Computed values

1. a Si vacancy with 4 N in place of 4 C beside it near the interface of nitrided SiO2 on the polar faces of 4H-SiC, 3.2 Å into the 4H-SiC from interface 1, the Si face, (0001), of 4H-SiC against nitrided SiO2: HISS (remark: one site in one model; the defect moves or rebonds away from this site; its rebonding leaves an atom further out short of a bond; not checked against measurements) passivation reaction energy (negative if exothermic) exchanging atoms with N2 molecules and graphite (Fermi level at mid-gap of 4H-SiC) -12.81 eV
2. a C dangling bond (backed by three Si) with N in place of the C near the interface of Al2O3 on 4H-SiC(0001), 1.0 Å into the 4H-SiC from interface 2, the C face, (000-1), of 4H-SiC against Al2O3: r²SCAN (remark: one site in one model; not checked against measurements) passivation reaction energy (negative if exothermic) exchanging atoms with N2 molecules and graphite (Fermi level at mid-gap of 4H-SiC) -2.97 eV